Computed values

Calculations on hexagonal BaSr2Al6 (space group P6/mmm, No. 191) with r2SCAN yield a unscreened plasma energy of free electrons of 2.81 eV, a least unscreened plasma energy over polarisations of 2.05 eV, a lowest plasmon of 10.77 eV, a sunlight absorbed by an opaque piece of 52 %, a daylight through a 10 nm film of 46 % and a width of hyperbolic range of 0.00 eV.
With r2SCAN+U+rVV10, we obtain for triclinic RbNa2MnCl6 (space group P1, No. 1) a magnetisation of 0.18 T.